Simulation summary

At the r²SCAN on HSE06 geometries level, Se on O's site in monoclinic HfO2 (P21/c) (charge -1, spin 1/2, on the O site with 3 Hf at a mean 2.08 Å, about C1 symmetry, nucleus: Se with 4 Hf at 2.45 to 2.96 Å and 3 O at 2.66 to 2.78 Å, part of the defect, 2.47 Å from the atom with the most spin) shows a Voronoi spin population of the atom of 0.011 electrons.